{"formula": "slab of Si(111) whose top-layer atoms are each capped with one H", "case": "etch step (*Si)SiH2Cl → *SiCl + SiH2(g) (SiH2 leaving), 1.15 nm² supercell", "xc": "r2SCAN+rVV10", "d(Si–Cl) of the new bond in the product [Å]": 2.09}
{"formula": "hydroxylated α-cristobalite SiO2(101) with 4.9 single silanols per nm²", "case": "etch step (*O)3SiF + HCl(g) → (*O)2SiClF + *OH (HCl breaking the Si-O back bond), surface unit cell of 1.63 nm²", "xc": "r2SCAN+rVV10", "bond length of the newly formed Si–Cl bond in the product state [Å]": 2.06, "bond length of the newly formed O–H bond in the product state [Å]": 0.96}
{"formula": "Si0.5Ge0.5(100)-(2×1), with one Cl on each dimer atom", "case": "etch step (*Ge)2SiCl2 + HCl(g) → (*Ge)SiCl3 + *GeH (HCl breaking the Si-Ge back bond; once the site has reacted with 1 HCl), at the Si that starts bonded to Cl at 2.05, Cl at 2.07, Ge at 2.40 and Ge at 2.41 Å, whose 2.41 Å bond breaks, 1.22 nm² cell", "xc": "r2SCAN+rVV10", "remark": "includes the strain of a crowded layer; one random arrangement of the alloy; other bonds change too", "d(Si–Cl) of the new bond in the product [Å]": 2.04, "d(Ge–H) of the new bond in the product [Å]": 1.74}